Simulation summary

We ran DFT (PBE) on a neutral C vacancy (site 2 of 2) in TaC (space group P63mc) (32-atom cell) and found that its density of states within about 0.4 eV of the Fermi energy is 0.423 states/eV per atom.
We ran DFT (PBEsol) on a Pb-for-Al substitution in Ga2AlPSb2 (space group P3m1, No. 156) (substitution level 1/4) and found that its density of states within about 0.4 eV of the Fermi energy is 0.130 states/eV per atom.